rhombohedral Mg2Ti5C3 (magnesium titanium carbide) [R-3m, No. 166]
functional: r2SCAN
electronic DOS at the Fermi energy: 0.48 per eV per atom

Ti4GeN2S [P-6m2]
functional: r2SCAN
electronic DOS at the Fermi energy: 0.56 per eV per atom

BaRh2Ga2 [Fddd]
functional: r2SCAN
electronic DOS at the Fermi energy: 0.061 per eV per atom

tetragonal ScAgGe2 (scandium silver germanide) [P4/mmm, No. 123]
functional: r2SCAN
electronic DOS at the Fermi energy: 0.43 per eV per atom

monoclinic EuHAsO4 [P2/c, No. 13]
functional: r2SCAN
electronic DOS at the Fermi energy: 0.13 per eV per atom

hexagonal intermetallic LaAgIn [P-6m2, No. 187]
functional: r2SCAN
electronic DOS at the Fermi energy: 0.58 per eV per atom

Au6Zn8In [R-3]
functional: r2SCAN
electronic DOS at the Fermi energy: 0.30 per eV per atom

rhombohedral Cu3Pt3S8 (copper platinum sulfide) [R-3m, No. 166]
functional: r2SCAN
electronic DOS at the Fermi energy: 0.21 per eV per atom